DFT results

rearrangement of Hf(NH)I2* into Hf(HI)NI* on the Hf/N termination of HfN(100) by RPBE//rev-vdW-DF2 (remark: this method puts whole depositions too far uphill; the program warned about an electronic state) -> ΔrE for separately adsorbed species 2.45 eV
a bilayer of H-MoSTe (Te-Mo-S from the bottom) on MoSe2 in AbA BaB stacking, sites lettered from the bottom, anions in capitals, strained to a common lattice by rev-vdW-DF2 (remark: not checked against measurements) -> VBM relative to the vacuum level above -6.162 eV, EC − E_vac,top -5.422 eV
three-step thermal ALD of Mo on the Mo(110) surface with sequential Mo(CH2CHCH2)4, HI and H2 exposures, doses: 10 Pa for 2 s then 100 Pa for 10 s then 100 Pa for 10 s, with 5 s purges by a mean-field microkinetic model on optB88-vdW//rev-vdW-DF2 (worse than guessing on published processes) (remark: this model missed its lab check; the precursor already loosens a ligand as it lands; the model has no sink for the precursor's carbon, so any that stays limits growth; no growth of Mo, with solid C favoured; that may be false, as this functional puts deposition too far uphill) -> net Mo GPC at 200 °C 0.00 atoms/nm², net Mo GPC at 300 °C 0.00 atoms/nm², net Mo GPC at 400 °C 0.00 atoms/nm²
uncovered (0001) face of ruthenium, C atom (in C6H5S; bonded to H and 2 C, and to Ru of the surface; C-C 1.43 to 1.44 Å, C-surface Ru 2.55 Å; one of 2 alike) of reacted PhSH (split into C6H5S (on Ru) and H (on Ru)), adsorbed at an areal density of 0.99/nm² by r2SCAN ΔSCF on r2SCAN+rVV10 geometries (remark: not checked against measurements; other products may be lower) -> core-level C 1s binding-energy shift (relative to C bonded to H and 2 C in gaseous PhSH, 1.39 and 1.39 Å from its heavy neighbours, after adding the adsorbate-free surface's work function) -0.54 eV, initial-state part of the C 1s shift (relative to C bonded to H and 2 C in gaseous PhSH, 1.39 and 1.39 Å from its heavy neighbours, after adding the adsorbate-free surface's work function) 2.30 eV, final-state (screening) part of the C 1s shift (relative to C bonded to H and 2 C in gaseous PhSH, 1.39 and 1.39 Å from its heavy neighbours, after adding the adsorbate-free surface's work function) -2.84 eV